First-principles data

1. C10H12Sb2O4 [P-1]: HISS+SOC conduction-band effective mass 1.54 m_e
2. SrVAlS4 [P4/nbm]: HSE06 conduction-band effective mass 1.85 m_e
3. AlPO4 [P6422], -2% biaxial strain in the (0001) plane: PBEsol conduction-band effective mass 0.54 m_e
4. pyrite-type SiN2, +2.4% isotropic strain within the (001) plane: PBEsol conduction-band effective mass 0.61 m_e
5. CSe2 [P42/mnm], at 2 GPa: LDA+SOC conduction-band effective mass 0.62 m_e
6. Ag3AsO4 [C2/c]: r²SCAN conduction-band effective mass 0.51 m_e
7. ordered Mg0.4Cd0.2Zn0.4Te [I-4m2]: PBEsol conduction-band effective mass 0.11 m_e
8. Hf2FePtSb2 [I-42d], +1.2% isotropic strain within the (001) plane: HSE06 conduction-band effective mass 0.91 m_e
9. ordered MgS0.25Se0.75 [Amm2]: PBEsol conduction-band effective mass 0.20 m_e
10. ordered Ga0.375Al0.625P0.125As0.875 [R3m], pressure: 1.5 GPa: r²SCAN conduction-band effective mass 0.34 m_e
11. BeGa2Te4 [I-4], biaxially strained by +2% in the (001) plane, cell otherwise fixed: HLE17 conduction-band effective mass 0.32 m_e
12. SrTa2O6 [C2/m]: PBEsol conduction-band effective mass 1.11 m_e
13. ordered Bi2S0.5Te2.5 [Cm], +2.25% [010]/[001] shear strain: rev-vdW-DF2 (remark: doubtful: the gap is so narrow that the bands may be inverted) conduction-band effective mass 0.14 m_e
14. Ca2Ti2SnO8 [C2/m], -1.5% strain applied along the [001] axis: PBEsol (remark: doubtful) conduction-band effective mass 2.17 m_e
15. ordered MgS0.25Se0.5Te0.25 [Ama2]: mBJ conduction-band effective mass 0.31 m_e
16. In2GeF6 [C2/m]: PBEsol conduction-band effective mass 0.51 m_e
17. 2H-GaAs, -3% isotropic strain within the (11-20) plane: r²SCAN conduction-band effective mass 0.15 m_e [experiment: unstrained GaAs (phase not stated): electron mass 0.067 m_e (Γ minimum)]
18. Ca2AuO2Cl [R-3m]: MS0 conduction-band effective mass 0.53 m_e
19. CdSiP2 [I-42d], -1.6% uniaxial strain along [110]: PBEsol conduction-band effective mass 0.33 m_e
20. SiCl2F3I [Cmce]: r2SCAN+rVV10 conduction-band effective mass 1.62 m_e
21. CaIn2Te4 [I422], -4.5% isotropic strain within the (001) plane: PBEsol conduction-band effective mass 0.33 m_e
22. Mo2S2SeTe [P3m1], -3% biaxial strain in the (0001) plane: r2SCAN+rVV10 conduction-band effective mass 0.51 m_e
23. GaAlBSb3 [Cm]: AK13 conduction-band effective mass 0.24 m_e
24. CaSnO3 [R-3], +2.25% shear strain between [0001] and [1-100]: r²SCAN conduction-band effective mass 0.38 m_e
25. MgMoO4 [I4_1/a]: HSE06 conduction-band effective mass 1.19 m_e
26. C6H18BGaO [P2_1/c], pressure: 1 GPa: optB88-vdW conduction-band effective mass 0.92 m_e
27. F [R-3m], at 2 GPa: rVV10 (remark: doubtful: two programs disagree under rVV10) conduction-band effective mass 1.32 m_e
28. Rb3CoH6 [Fm-3m], +2.4% biaxial strain in the (111) plane, other dimensions held: r²SCAN conduction-band effective mass 0.72 m_e
29. V4Fe2NiPtSn4 [I-4]: r²SCAN (remark: doubtful) conduction-band effective mass 1.85 m_e
30. TeSe3O [P1], +3% strain applied along the [010] axis: PBEsol (remark: doubtful) conduction-band effective mass 0.70 m_e
31. C12H12N2Te2 [P-1], -1.5% uniaxial strain along [001]: HSE06+D3(BJ) conduction-band effective mass 1.26 m_e
32. Cs2NaSbClF5 [I4mm]: r²SCAN conduction-band effective mass 3.19 m_e